| Compound | Space group | Case | experiment | Functional | Result |
|---|---|---|---|---|---|
| Ti2CSi | Pmn2_1 | (100) surface, 7.5 Å film | - | PBEsol | theoretical E_gap 0.0 eV |
| Ta2C | P-31m | - | Ta2C (P-3m1): density 15.1 g/cm³ (298 K) | PBE | D_calc 14.85 g cm⁻³; mean nearest-neighbour (NN) spacing 2.186 angstrom; lattice parameter a 5.420 angstrom; c lattice constant 4.932 angstrom; average distance between C and its 6 nearest neighbours 2.189 angstrom |
| GaTa4Se8 | F-43m | (001) surface, 15.5 Å film | - | PBEsol | E_surf 0.4 J/m2 |
| PdNi | R-3m | (10-10) surface, 6.1 Å film | - | PW91 | N(E) within ~0.2 eV of EF 1.626 states/eV per atom; spin polarization near EF -71.64 %; largest local spin magnetic moment μ_spin 0.852 μB |